{"formula": "orthorhombic Ag4Cd2SnPbTe8", "sg": "Amm2", "xc": "PBEsol", "mixing energy relative to Ag2CdSnTe4 and Ag2CdPbTe4 in the I-42m structure [meV/atom]": 1.165}